Task: estimate the DFT (r2SCAN) result for orthorhombic cobalt nickel phosphide CoNiP4 (P2_12_12, orthorhombic) (spin-orbit: if heavy).
Answer: phonon-limited resistivity at 300 K along the most conductive direction (r2SCAN, with any spin-orbit correction) 48.67 μΩ-cm, resistivity along the most resistive direction divided by that along the least resistive (r²SCAN, any spin-orbit correction included) 1.37, phonon contribution to the resistivity at 77 K from Ziman's formula with the r2SCAN functional and any spin-orbit coupling (SOC) correction 8.18 μΩ-cm, temperature coefficient of the phonon-limited resistivity at 300 K (r2SCAN, with any spin-orbit correction) 0.380 % per K, electron Drude lifetime τ_D at T = 300 K from r2SCAN, with spin–orbit correction if any 7.8 fs and r2SCAN plasma energy including any spin-orbit correction 3.32 eV

Task: estimate the hybrid DFT (HSE06) result for TlCuHfSe3 (Cmcm) (temperature: 300).
Answer: κ_ph at 300 K along the most thermally conductive direction, from the BTE at the HSE06 level 1.14 W/m·K, isotropic average of κ_l at 300 K in the absence of isotopic disorder (HSE06 Boltzmann transport calculation) 0.77 W/m·K, τ_4ph⁻¹/τ_tot⁻¹ for heat-carrying phonons at T = 300 K (HSE06, Boltzmann equation) 23.0 %, HSE06 BTE mean free path Λ_50 at 50% thermal conductivity accumulation at 300 K 3.0 nm, lattice thermal conductivity κ_a at 300 K (Boltzmann transport, HSE06 hybrid functional) 1.14 W/m·K and bb component of the lattice thermal conductivity tensor at 300 K (BTE with HSE06 force constants) 0.28 W/m·K

Task: estimate the DFT (r2SCAN) result for monoclinic barium sulfide BaS8 (C2, monoclinic).
Answer: crystallographic density D_x 2.50 g/cm^3 and cohesive energy (E_coh) 3.39 eV per atom

Q: What does strained cells' stresses (r2SCAN+rVV10) give for orthorhombic ordered Mg0.75Cd0.25Sb2 (C222, orthorhombic) (temperature: 600, bands: hse06, carriers: electrons, doping: 19)?
A: The input longitudinal modulus for the AMSET calculation is 54 GPa.

Q: What does DFT (r2SCAN) give for cubic CoNiBe2 intermetallic (Fm-3m, cubic)?
A: The r2SCAN resistivity of a square wire of width 8 nm at 300 K is 13.6 μΩ-cm.

Experimentally, BeS (F-43m) has a band gap of 5.5 eV.
Q: What does hybrid DFT (HSE06) give for zincblende beryllium monosulfide (F-43m, cubic)?
A: The calculated VBM–CBM gap is 4.08 eV.

Task: estimate the hybrid DFT (HSE06) result for monoclinic Be2Si3O8 (C2, monoclinic).
Answer: calculated E_g (direct) 7.65 eV

Q: What does DFT-PBEsol give for cubic CaAg5 intermetallic (F-43m, cubic)?
A: The formation energy from the elements is -0.16 eV per atom.

Task: estimate the DFT-PBEsol result for monoclinic yttrium manganese oxide Y2MnO5 (C2/m, monoclinic).
Answer: volume 12.6 Å^3/atom

Q: What does DFT (r2SCAN) give for the (112) tetragonal barium bismuth oxide Ba2BiO4 surface (I4/mmm, tetragonal)?
A: The electron work function is 2.41 eV.

Task: estimate the hybrid DFT (HSE06) result for tetragonal ZnAl2GeN4 (I-42m, tetragonal).
Answer: net magnetic moment μ 0.00 μB per atom

In experiments on GeSeS (β), the density is 3.6 g/cm³ (phase obtained by shock compression).
Task: estimate the DFT (r2SCAN) result for trigonal GeSeS (P-3m1, trigonal).
Answer: crystallographic density D_x 2.46 g/cm^3

Task: estimate the DFT (r2SCAN) result for monoclinic terbium scandium sulfide Tb2Sc3S7 (C2/m, monoclinic).
Answer: formation energy from the elements -2.31 eV per atom

Experiment gives Ba(IO3)2 (C2/c) a formation enthalpy of -1027 kJ/mol (298 K).
Q: What does DFT (r2SCAN) give for cubic Ba(IO3)2 (barium iodate) (Pa-3, cubic)?
A: The formation energy from the elements is -1.04 eV per atom.

Measurements on PtP2 (Pa-3) find a density of 9.01 g/cm³.
Q: What does HSE06+D3 give for rhombohedral PtP2 (platinum diphosphide) (R-3m, rhombohedral)?
A: The crystallographic density D_x is 8.59 g/cm^3 and the signed distance to the hull of all other phases (positive above) is 338 meV/atom.

Q: What does DFT (r2SCAN) give for trigonal ZnAlON (P3m1, trigonal)?
A: The formation energy from the elements is -1.69 eV per atom.

Q: What does r2SCAN's bands fitted to HSE06's (with spin-orbit coupling) give for monoclinic Sr2CaGe2N2 (P2_1/m, monoclinic)?
A: The bandgap of the input band structure (HSE06 with spin-orbit coupling, negative if the bands overlap) is -1.96 eV.

Q: What does hybrid DFT (HSE06) give for hexagonal Ca2AlSiAs (P6_3mc, hexagonal) (no spin)?
A: The formation energy from the elements is -0.73 eV per atom.

Task: estimate the DFT (r2SCAN) result for monoclinic calcium neodymium oxide Ca4NdO5 (C2/m, monoclinic).
Answer: crystallographic density D_x 4.48 g/cm^3, signed distance to the hull of all other phases (positive above) 61 meV/atom and N(E_F) 0.16 per eV per atom

Task: estimate the DFT (r2SCAN) result for La2Cu3Al5 (P4mm).
Answer: crystallographic density D_x 5.24 g/cm^3, signed distance to the hull of all other phases (positive above) 21 meV/atom, cohesive energy (E_coh) 4.21 eV per atom and N(E_F) 0.41 per eV per atom

Q: What does perturbation theory (r2SCAN) give for monoclinic ordered Sn0.5Ge0.5O2 (P2/c, monoclinic) (temperature: 300, bands: hse06, carriers: electrons, doping: 19)?
A: The ε_∞ (AMSET input) is 4.2.

Q: What does DFT (r2SCAN) give for hexagonal KTaW2Si6N12 (P-62m, hexagonal)?
A: The volume is 12.0 Å^3/atom.

Task: estimate the hybrid DFT (HSE06) result for calcite-type titanium(III) borate.
Answer: calculated E_g (direct) 2.71 eV

Task: estimate the hybrid DFT (HSE06) result for monoclinic Ba3CaMg5Bi6 intermetallic (Cm, monoclinic).
Answer: calculated VBM–CBM gap 1.09 eV